Computed values

Q: What does transition-state theory on HSE06-D3(BJ)//r²SCAN+rVV10 give for the reaction H2O → OH* + H* (dissociative adsorption) on clean monoclinic HfO₂(1̄11) (A_cell = 1.31 nm²) (remark: r2SCAN+rVV10 missed its lab check on barriers; a lower path may exist)?
A: The log10 k for the surface reaction of the adsorbed reactant (k in s⁻¹, 100 °C) is 9.2, the log10 k for the surface reaction of the adsorbed reactant (k in s⁻¹, 200 °C) is 10.0, the log10 k for the surface reaction of the adsorbed reactant (k in s⁻¹, 300 °C) is 10.5 and the log10 k for the surface reaction of the adsorbed reactant (k in s⁻¹, 400 °C) is 10.9.